Calculated properties

LaZnSi (P6̄m2), (0001)-plane biaxial strain: +1% | r2SCAN | volume: 22.9 Å³ per atom
GeSi₅ (P3m1) | GFN1-xTB (tight binding) | volume: 22.3 Å³ per atom
PbSi4C5 (P3m1) | LDA | volume: 11.6 Å³ per atom
Zr2AuAl3 (R-3m) | r2SCAN | volume: 17.7 Å³ per atom